α-cristobalite SiO2(101) slab bearing 4.9 single silanols (≡Si-OH) per square nanometer of surface, band of the O-H stretch of hydrogen-bonded OH bonded to Si (the higher in wavenumber of 2 such; one mode per cell) at the reacting site after the step Hf-O-H* + AlMe3 → Hf-O-AlMe2* + CH4 (earlier: HfCl4 binds at O-H and loses Cl as HCl, then H2O replaces the grafted group's Cl with OH, releasing HCl (three times)), 1.6 nm² supercell by r2SCAN+rVV10 (remark: such values missed their lab check in r2SCAN+rVV10; the product may have lower forms) -> harmonic wavenumber 3535 cm-1, harmonic wavenumber with D in place of H 2579 cm-1